First-principles data

- intermetallic Zr3Pd5AuAl3 [Imm2]: AM05 (remark: doubtful: it includes the strain energy of another functional's geometry) ΔE_mix vs. Fm-3m ZrAu2Al and Fm-3m ZrPd2Al -0.438 meV/atom
- intermetallic Zr3PdAu5Al3 [Imm2]: r2SCAN meta-GGA (remark: doubtful: the cell and its end members may not have kept one structure) ΔE_mix vs. Fm-3m ZrAu2Al and Fm-3m ZrPd2Al -13.21 meV/atom